Task: estimate the BLYP result for CuGaO$_6$Si$_2$ in R3.
Answer: mean atomic volume 9.7 Å³/atom

Q: What does PET-OMat-S (machine-learned potential) give for the Fe-Pt-Ni compound Fe$_3$PtNi$_4$ in C2/m?
A: The formation energy from the elements is -0.10 eV atom⁻¹.

Task: estimate the PET-MAD-S 1.6 (machine-learned potential) result for the Ba-Au compound BaAu in Pm$\bar{3}$m.
Answer: θ$_D$ from the mean sound velocity 157.3 K

Task: estimate the DFT-r2SCAN result for BaV$_3$O$_8$ (barium vanadium oxide) in C2/m (-1% biaxial strain parallel to (001)).
Answer: lattice parameter a 8.653 Å, b 5.466 Å, cell length c 7.595 Å, density ρ 3.875 g/cm3, mean nearest-neighbour distance 1.807 Å and minimum first-shell coordination distance d$_{min}$ of V 1.666 Å

Q: What does PET-OMat-S (machine-learned potential) give for Cd7Al in Fm-3m (remark: without LO-TO splitting)?
A: The maximum zone-center phonon frequency (no LO-TO splitting) is 154 cm-1.

Q: What does SevenNet-l3i5 (machine-learned potential) give for F$_2$SeTh in Pmmn (remark: without LO-TO splitting)?
A: The maximum zone-center phonon frequency (no LO-TO splitting) is 370 cm-1.

Q: What does vdW-DF give for AsB$_3$N$_2$ in Fmm2?
A: The density of states N(E) averaged over approximately E$_F$ ± 0.2 eV is 0.098 states/eV per atom.

Q: What does DFT-PBEsol give for Hg$_2$MgTe$_3$ (mercury magnesium telluride) in I4/mmm?
A: The formation energy from the elements is -0.30 eV atom⁻¹.

Task: estimate the DFT-r2SCAN result for Ba$_3$Ti$_2$O$_7$ (barium titanium oxide) in Imm2 (-2% biaxial strain parallel to (010)).
Answer: mean atomic volume 14.0 Å³/atom

Q: What does DFT-r2SCAN give for Ba2CuO3 in Immm (+3.6% biaxial strain in the (001) plane, other dimensions held)?
A: The R(589 nm) is 12.35 %, the 589 nm refractive index is 2.062, the extinction coefficient κ (λ = 589 nm) is 0.187, the 193 nm refractive index is 2.019 and the extinction coefficient κ (λ = 193 nm) is 0.672.

Task: estimate the PET-OMat-S (machine-learned potential) result for the Mn-Co-Pt-Ni compound Mn$_2$CoPtNi$_2$ in P4mm.
Answer: mean atomic volume 12.5 Å³/atom

Task: estimate the PBEsol+DMFT result for the Mn-Fe-Zn compound Mn$_2$Fe$_5$Zn in I4/mmm.
Answer: max. long-lived d moment (PM state) 1.743 μ_B and largest instantaneous d-electron local moment 2.271 μ_B

Task: estimate the DFT-r2SCAN result for O$_6$PbTeTi in P$\bar{6}$c2.
Answer: θ$_D$ from the mean sound velocity 347.7 K

Q: What does mBJ give for Rb3SbF6 in R3?
A: The calculated energy gap is 6.03 eV.

Task: estimate the PET-OMAD-S (machine-learned potential) result for ordered Mo$_{0.5}$W$_{0.5}$Se$_3$ in P4mm.
Answer: mean atomic volume 32.1 Å³/atom

Task: estimate the DFT-r2SCAN result for a 2D sheet of SSe$_3$SnZr.
Answer: ionization energy 6.23 eV